Q: What does SCAN+rVV10 give for Ti₆C₃SO [C2] (remark: doubtful: it includes the strain energy of another functional's geometry)?
A: The ΔH_mix relative to Ti₆C₃O₂ (C2/m) and Ti₆C₃S₂ (C2/m) is 60.52 meV atom⁻¹.